Computed values

With DFT-PBEsol, we obtain for the band of the bend of OH bonded to Ga and In (mixed with the bend of OH bonded to two Zn; the 3rd highest in wavenumber of 3 such; one mode per cell) at the reacting site after the step O-H* + AlMe3 → O-AlMe2* + CH4 on amorphous InGaZnO4 surface with 6.9 OH groups per nm² (computational cell 1.2 nm² in area) (remark: not checked against measurements; one small patch, and a learned potential made the glass; the product may have lower forms; rough, from few k-points) a per-cell infrared absorption intensity summed over x and y in the surface plane of 75 km/mol.
With rev-vdW-DF2, we obtain for the band of the bend of NH bonded to three Al (the lower in wavenumber of 2 such; one mode per cell) at the reacting site before the step O-H* + HfCl4 → O-HfCl3* + HCl on AlN(10-10), with one OH on each top Al and one H on each top N (0.9 nm² cell) (remark: not checked against measurements) an I_IR per cell (E ⊥ surface) of 0.3 km/mol.
Calculations on the band of the O-H stretch of hydrogen-bonded OH bonded to Ru and Si (one mode per cell) at the reacting site before the step O-H* + O-Ru(EtCp)* → (O)2Ru* + EtCpH (earlier: Ru(EtCp)(dmpd) binds at O-H and loses dmpd as Hdmpd; dmpd = 2,4-dimethylpentadienyl) on amorphous SiO2 with 4.1 OH per nm² (1.5 nm² cell) with r2SCAN+rVV10 (remark: not checked against measurements; one small patch, and a learned potential made the glass) yield an I_IR per cell (E ⊥ surface) of 61 km/mol.
With r2SCAN+rVV10, we obtain for the band of the bend of CH bonded to two C and Hf (mixed with the C-C stretch of CH bonded to two C and Hf; the 2nd highest in wavenumber of 6 such; 3 modes per cell) at the reacting site after the step Si-H* + Hf(MeCp)2Me(OMe) → Si-Hf(MeCp)2(OMe)* + CH4 on Si(100)-(2×1), with one H on each dimer atom (1.2 nm² cell) (remark: not checked against measurements; the product may have lower forms) an I_IR per cell (E ⊥ surface) of 0.7 km/mol.